Crystal	Space group	measured	Method	Result
Ba3Y(PO4)3	R3c	-	r²SCAN	ρ_calc 4.36 g/cc; energy above the convex hull of competing phases 40 meV atom⁻¹; cohesion energy 6.03 eV per atom
LiSrGa	P-6m2	-	GGA-PBE	ρ_calc 3.31 g/cc; energy above the convex hull of competing phases 69 meV atom⁻¹; cohesion energy 2.17 eV per atom; D(E_F) 0.90 per eV per atom
ordered Hf0.25Zr0.75	P6_3/mmc	-	r²SCAN	ρ_calc 8.10 g/cc; cohesion energy 5.80 eV per atom; D(E_F) 1.251 per eV per atom
PbBr3	R-3	-	r²SCAN	ρ_calc 5.38 g/cc; energy above the convex hull of competing phases 112 meV atom⁻¹; cohesion energy 2.39 eV per atom
LiSrIrH6	F-43m	-	LDA	ρ_calc 5.32 g/cc
TaSeS	R3m	-	r²SCAN	ρ_calc 7.47 g/cc; energy above the convex hull of competing phases 13 meV atom⁻¹; cohesion energy 5.54 eV per atom; D(E_F) 0.54 per eV per atom
indium tribromide	R-3c	InBr3 (C2/m): cohesive energy 2.59 eV per atom (heats of formation); InBr3 (monoclinic, C2/m): density 4.74 g/cm³	r2SCAN+rVV10	ρ_calc 5.10 g/cc; energy above the convex hull of competing phases 80 meV atom⁻¹; cohesion energy 2.70 eV per atom
NaBaLaI3Br3	P-6	-	r2SCAN+rVV10	ρ_calc 5.13 g/cc; energy above the convex hull of competing phases 20 meV atom⁻¹
ilmenite-type manganese metastannate	-	-	r2SCAN+U	ρ_calc 6.08 g/cc; energy above the convex hull of competing phases 1 meV atom⁻¹
LaLuCCl2	P3m1	-	r2SCAN+D4	ρ_calc 5.67 g/cc; energy above the convex hull of competing phases 143 meV atom⁻¹
CsCdAuSe2	Cmme	-	r2SCAN+rVV10	ρ_calc 6.62 g/cc; energy above the convex hull of competing phases -20 meV atom⁻¹; cohesion energy 3.11 eV per atom
AgF3	P212121	-	r2SCAN+rVV10	ρ_calc 5.07 g/cc; energy above the convex hull of competing phases 13 meV atom⁻¹; cohesion energy 2.62 eV per atom
Rb2O	Pnma	Rb2O (Fm-3m): density 4 g/cm³, cohesive energy 2.58 eV per atom (heats of formation)	r2SCAN+rVV10	ρ_calc 4.51 g/cc; energy above the convex hull of competing phases 7 meV atom⁻¹; cohesion energy 2.62 eV per atom
ScMg6AlB4	P-6m2	-	r²SCAN	ρ_calc 2.32 g/cc; energy above the convex hull of competing phases 36 meV atom⁻¹; cohesion energy 3.80 eV per atom; D(E_F) 0.31 per eV per atom
Sn2Re6Se11	R-3c	-	r²SCAN	ρ_calc 8.52 g/cc; energy above the convex hull of competing phases 6 meV atom⁻¹; cohesion energy 4.56 eV per atom
La2CF	Fd-3m	-	r²SCAN	ρ_calc 6.54 g/cc; energy above the convex hull of competing phases 2 meV atom⁻¹; cohesion energy 5.76 eV per atom; D(E_F) 0.38 per eV per atom